DFT results

compound	symmetry	system	method	remark	result
BiPd6Zr	P4/mmm	-	r2SCAN meta-GGA	-	volume 16.7 Å^3/atom
Ru3MnTa2	P4/mmm	-	WC	-	electronic DOS in a window of about ±0.2 eV centered on the Fermi energy 0.543 states/eV per atom; spin polarization around the Fermi energy 15.83 %; largest local spin magnetic moment μ_spin 3.477 μB
KSeO4	P-1	-	GGA-PBEsol	-	formation enthalpy -0.99 eV/atom
Sn2TaS2Se4	Cm	-	HSE06+D3(BJ)	-	computed energy band gap 0.00 eV
Al4FeMn3	P4/mmm	-3% strain applied along the [001] axis	PET-OMat-S (machine-learned potential)	doubtful: it relaxed to a cell whose proportions differ from the given one's by over 8%	volume 12.8 Å^3/atom
Sr2Pd4As3Bi	P-4m2	-	optB88-vdW	-	electronic DOS in a window of about ±0.2 eV centered on the Fermi energy 0.536 states/eV per atom
Al5Co4Mo	P4/mmm	(001) in-plane biaxial strain of -1.2%	PET-OMat-S (machine-learned potential)	-	strain energy per atom 2.545 meV/atom; mean in-plane stress σ∥ (positive = tensile) -2.787 GPa
UAsTe	I4/mmm	-	PET-OMat-S (machine-learned potential)	-	formation enthalpy -0.71 eV/atom